| Compound | Symmetry | Method | CIELAB lightness L* | a* | Color parameter b* | Chroma in the CIE L*a*b* colour space |
|---|---|---|---|---|---|---|
| YCu4Au8 | I4/mmm, tetragonal | r2SCAN | 82 | 7 | 8 | 11 |
| LaCu2AsN | Cmcm, orthorhombic | r2SCAN | 68 | -4 | 3 | 5 |
| ZrCu4Zn4 | I4/mmm, tetragonal | r2SCAN | 83 | -1 | 4 | 4 |
| Ca2Co2Rh3B4 | Fmmm, orthorhombic | r2SCAN | 76 | 1 | 3 | 3 |
| Sc3IrGa2Al3 | P-62m, hexagonal | r2SCAN | 79 | -2 | 7 | 7 |
| Sc4CPS2 | P2/m, monoclinic | r2SCAN | 67 | -2 | 0.00 | 2 |
| Ca2Pd3CuSb4 | P-4m2, tetragonal | r2SCAN | 64 | 20 | -5 | 20 |
| SrRh6SiSb3 | P-6m2, hexagonal | r2SCAN | 77 | 0.00 | -2 | 2 |
| Rb | Fm-3m, cubic | r2SCAN | 91 | 1 | 9 | 9 |
| Ba3Pt4In4 | Immm, orthorhombic | r2SCAN | 73 | 4 | 1 | 4 |
| MgAgIn | I4mm | r2SCAN | 88 | 0.00 | -5 | 5 |
| ι-Ce7O12 | - | r2SCAN+U | 46 | 0.00 | -4 | 4 |
| Ba3Au2Ga4 | C2/m, monoclinic | r2SCAN | 78 | -4 | 20 | 21 |
| Ag7Au5 | C2/m, monoclinic | r2SCAN | 94 | -4 | 27 | 27 |
| orthorhombic Zr7Ni10 | Cmce, orthorhombic | r2SCAN | 78 | -1 | 3 | 4 |
| Zr3Cu4Si6 | I4/mmm | r2SCAN | 78 | 0.00 | 5 | 5 |